formula & space group & case & functional & remark & result & observed \\
\hline
InB4As5 & R3m, No. 160 & - & SevenNet-l3i5 (machine-learned potential) & doubtful: it relaxed to a cell whose proportions differ from the given one's by over 8% & minimum optical phonon frequency ω_min at the Γ point (imaginary modes negative) 39.10 cm^-1 & - \\
beta-cesium lead iodide & - & fixed CsSnI3 cell & HSE06+D3(BJ) & - & calculated energy gap 2.1 eV & - \\
CuAl5 & R-3c, No. 167 & - & EAM (force field) & without LO-TO splitting & highest-frequency Γ mode without LO–TO splitting 304 cm^-1 & - \\
In2GaAs3 & I-4m2, No. 119 & - & PET-MAD-S 1.6 (machine-learned potential) & - & Voigt–Reuss–Hill shear modulus 30.05 GPa; E_VRH 76.77 GPa; single-crystal elastic constant C11 101.9 GPa; single-crystal elastic constant C12 24.36 GPa; single-crystal elastic constant C13 44.46 GPa; single-crystal elastic constant C33 86.42 GPa & - \\
SnSi2Ge3 & Cc, No. 9 & - & HSE06@PBE & - & calculated energy gap 0.9 eV & - \\
chalcopyrite zinc silicon arsenide & - & - & PBEsol & - & calculated energy gap 1.0 eV & band gap 1.7 eV (chalcopyrite, 298 K) \\
NiFe & P-6m2, No. 187 & - & r2SCAN & - & calculated energy gap 0.0 eV & - \\
AgLiTa2S6 & Cmmm, No. 65 & at 6 GPa & r2SCAN & - & unit cell dimension a 8.948 Å; unit cell dimension b 8.965 Å; lattice constant c 4.699 Å; mass per unit volume 5.894 g/cm^3; mean nearest-neighbor separation 2.444 Å; minimum distance from Ta to its nearest neighbors 2.350 Å & - \\
BaCaNb2O6 & P4/mmm & +1.5% uniaxial strain along [100] & optB88-vdW & - & calculated energy gap 0.0 eV & - \\
A-type praseodymium(III) oxide & - & -4.5% strain applied along the [1-100] axis & PBE & - & average strain perpendicular to the loading direction 2.270 % & - \\
Sc4Fe2InAl & Pmmm, No. 47 & +1.2% biaxial strain parallel to (010) & MACE-MPA-0 (machine-learned potential) & - & atomic volume 18 Å^3/atom & - \\
Bi2ScLuO6 & P3m1, No. 156 & - & PBE & - & atomic volume 14 Å^3/atom & - \\
ZnMnTe2 & Pmmm, No. 47 & - & LDA & - & atomic volume 22 Å^3/atom & - \\
Ba5OSe4 & I4/mmm & - & SevenNet-l3i5 (machine-learned potential) & without LO-TO splitting & highest-frequency Γ mode without LO–TO splitting 252 cm^-1 & - \\
WTiO4 & I-4m2 & -1.5% biaxial strain in the (001) plane & LDA & - & DOS near EF (about ±0.2 eV) 0.254 states/eV per atom; strain energy 12.78 meV per atom; average of the two in-plane principal stresses (tension taken as positive) -13.17 GPa & - \\
Cs2VF5 & Cmcm, No. 63 & - & PBE+U & - & unit cell dimension a 6.512 Å; unit cell dimension b 15.41 Å; lattice constant c 7.042 Å & - \\
ZrGeO4 & P2/c & - & PBE & - & mass per unit volume 4.971 g/cm^3; mean nearest-neighbor separation 1.933 Å; unit cell dimension a 5.478 Å; unit cell dimension b 5.503 Å; lattice constant c 5.726 Å; lattice angle β of the conventional cell 118.1 degrees & - \\
SrHfSe3 (strontium hafnium selenide) & Pm-3m, No. 221 & - & PBE & - & Voigt–Reuss–Hill shear modulus 30.84 GPa; E_VRH 79.65 GPa; single-crystal elastic constant C11 121.2 GPa; single-crystal elastic constant C12 34.86 GPa; single-crystal elastic constant C44 24.57 GPa & - \\
SnPt3S4 & Pmmm, No. 47 & - & PET-OMAD-S (machine-learned potential) & - & formation energy -0.4 eV atom⁻¹ & - \\
B1 silver chloride & - & +0.75% strain applied along the [110] axis & GFN1-xTB (tight binding) & doubtful & harmonic average of the effective mass of holes over crystal directions 0.938 m_0 & - \\
ScInN2 & R-3m, No. 166 & uniaxial ε_[1-100] = +2.4%, ε⊥ = 0 & PET-MAD-S 1.6+D3(BJ) (machine-learned potential) & - & minimum optical phonon frequency ω_min at the Γ point (imaginary modes negative) 147.5 cm^-1 & - \\
Mg2ZnO3 & P3m1, No. 156 & -1.6% biaxial strain parallel to (0001) & PBEsol & - & calculated direct band gap 1.925 eV & - \\
FeSbAs & Pmn21, No. 31 & +1% biaxial strain parallel to (001) & LDA & - & atomic volume 17 Å^3/atom & - \\
Fe5CoNi4 & C2/m, No. 12 & +2.25% [010]/[001] shear strain & PBE & - & magnetization M 1.7 μB/atom & - \\